Q: What does HSE06 give for the (001) surface plane of LaCrF6 (space group Fm-3m) (slab thickness = 12.6 Å)?
A: The largest spin moment on one atom is 2.573 μB.

Task: estimate the r2SCAN result for CoTi2S4 (space group C2/m).
Answer: shortest distance between two atoms 2.300 Å

Task: estimate the PBEsol+SOC result for W substituting for Au in beta-Ti3Au (space group Pm-3n) (1 in 8).
Answer: density of states within about 0.4 eV of the Fermi level 1.180 states/eV per atom

Q: What does HSE06 give for the (001) surface plane of Mg3Zn9Al2 (space group Immm) (slab thickness = 11.7 Å)?
A: The density of states within about 0.2 eV of the Fermi level is 0.287 states/eV per atom.

Q: What does HSE06 give for the (010) surface plane of Y2ScGaN4 (space group C2/m) (slab thickness = 4.9 Å) (remark: doubtful: the run may have ended in a false, metastable or unconverged electronic or spin state)?
A: The calculated band gap is 0.00 eV.

Q: What does HSE06 give for the (110) surface plane of Y4AuAl3 (space group P4/mmm) (slab thickness = 7.6 Å)?
A: The calculated band gap is 0.00 eV.

Q: What does r2SCAN give for the (010) surface plane of InScN2 (space group Pmc21) (slab thickness = 18.3 Å)?
A: The electron affinity is 3.84 eV.

Task: estimate the r2SCAN result for the (100) surface plane of Zr2CSi (space group Pmn21) (slab thickness = 9.6 Å).
Answer: density of states within about 0.2 eV of the Fermi level 0.328 states/eV per atom

Task: estimate the AM05 result for In_{Bi} (next to 8 Bi and 4 Sr) in SrCaBi6 (space group P4/mmm) (substituted fraction x = 1/24) (remark: doubtful: it includes the strain energy of another functional's geometry).
Answer: substitution energy 0.05 eV

Task: estimate the LDA result for the (100) surface plane of BaZrIr (space group P4/nmm) (slab thickness = 11.7 Å) (remark: doubtful: it includes the strain energy of another functional's geometry).
Answer: surface energy 1.18 J/m2

Q: What does r2SCAN give for Ni_{Pd} (site 2 of 5) in PtPd12Sn3 (space group P4/mmm) (substituted fraction x = 1/24)?
A: The lattice constant a is 4.008 Å, the lattice constant c is 15.56 Å, the mean distance from the doped site to its 12 nearest neighbours is 2.787 Å and the change in volume per atom is -0.819 %.

Task: estimate the HSE03 result for the (010) surface plane of Cu2CdGeS3Se (space group Cm) (slab thickness = 7.8 Å).
Answer: calculated band gap 2.16 eV